MnSb [P63/mmc]; r2SCAN; electronic density of states near the Fermi level (within about 0.2 eV) 0.396 states/eV per atom; average vF 6.406 10⁵ m/s; spin polarization near EF 19.69 %; largest on-site spin moment 3.500 μB [measured: ordered moment = 3.3 μB (powder, for Mn, 293 K, form factor extrapolated to H = 0, neutron diffraction)]
Ga2Sc2Mg(100) surface [P4/mbm], film 7.2 angstroms in thickness; r2SCAN (remark: doubtful); electronic density of states near the Fermi level (within about 0.2 eV) 0.846 states/eV per atom
MoWSi4(101) surface [P4/mmm], film 5.9 angstroms in thickness; PBEsol; electronic density of states near the Fermi level (within about 0.2 eV) 0.642 states/eV per atom
Al2NiCo [P4/mmm]; PBE; electronic density of states near the Fermi level (within about 0.2 eV) 0.586 states/eV per atom; average vF 3.522 10⁵ m/s
TiHfN2(110) surface [P4/mmm], film 4.3 angstroms in thickness; r2SCAN; electronic density of states near the Fermi level (within about 0.2 eV) 0.494 states/eV per atom
AlAgTe2 [P3m1]; PBEsol; electronic density of states near the Fermi level (within about 0.2 eV) 0.194 states/eV per atom; average vF 2.913 10⁵ m/s
LaB6(111) surface [Pm-3m], film 11.9 angstroms in thickness; PBEsol; electronic density of states near the Fermi level (within about 0.2 eV) 0.123 states/eV per atom
Zr3CN2 [P-3m1], (10-10) surface, 5.6 Å film; PBEsol; electronic density of states near the Fermi level (within about 0.2 eV) 0.509 states/eV per atom
YTi2Ga4 [I4/mmm]; LDA; electronic density of states near the Fermi level (within about 0.2 eV) 0.780 states/eV per atom
Si2CGe(11-20) surface [R3m], film 10.0 angstroms in thickness; PBE (remark: doubtful); electronic density of states near the Fermi level (within about 0.2 eV) 0.328 states/eV per atom
PdSn [Pnma], (010) surface, 7.9 Å film; LDA; electronic density of states near the Fermi level (within about 0.2 eV) 0.422 states/eV per atom
TiSi(010) surface [Cmmm], film 10.5 angstroms in thickness; PBE; electronic density of states near the Fermi level (within about 0.2 eV) 0.750 states/eV per atom